Computed values

Ga₂SbP (No. 115); PBE0; calculated E_gap: 1.53 eV
zinc-blende GaAs (F-43m), at 2 GPa; GW (G0W0 from PBEsol); calculated E_gap: 1.55 eV; vs observed: GaAs (cubic, F-43m) at ambient pressure: band gap = 1.35 eV
cubic ZnS; HSE06@PBE; calculated E_gap: 3.41 eV; vs observed: band gap = 3.6 eV (sphalerite)
tetragonal Pt₂Si, [100]–[001] shear strain: +1.12%; RPBE; calculated E_gap: 0.00 eV